Calculated properties

At the ωB97X-D3(BJ) level, the encounter complex in the gas-phase protolytic reaction of ScBr2F with HF yielding ScBrF2 and HBr (S = 0) shows a length of the Sc–Br bond that is cleaved in the reaction of 2.51 Å, a Mayer bond order for the scandium–bromine bond that undergoes cleavage in the reaction of 0.85, a length of the H–F bond that is cleaved in the reaction of 0.97 Å, a Mayer bond order for the hydrogen–fluorine bond that undergoes cleavage in the reaction of 0.82, a Sc–F distance (bond formed in the reaction) of 2.20 Å and a Mayer bond index of the Sc-F bond that the reaction creates of 0.29.